{"compound": "baddeleyite-type hafnium(IV) oxide", "system": "complex formed by a zirconium-for-hafnium substitution and a titanium-for-hafnium substitution, charge -2, spin 1, about C1 symmetry, nucleus: Hf with 7 O at 2.05 to 2.27 Å, 3.39 Å from the atom with the most spin", "method": "HSE06", "spin-up minus spin-down electron count in the atom's Voronoi cell [electrons]": 0.010, "d-projected spin magnetization within the atom's PAW sphere [electrons]": 0.009}
{"compound": "diamond cubic Si", "space_group": "Fd-3m", "system": "interstitial Co, charge 0, spin 1/2, about D3d symmetry, nucleus: Si with 4 Si at 2.33 to 2.36 Å, 4.49 Å from the atom with the most spin, mean of 6 alike", "method": "r2SCAN on HSE06 geometries", "remark": "not HSE06's ground state", "spin-up minus spin-down electron count in the atom's Voronoi cell [electrons]": -0.001}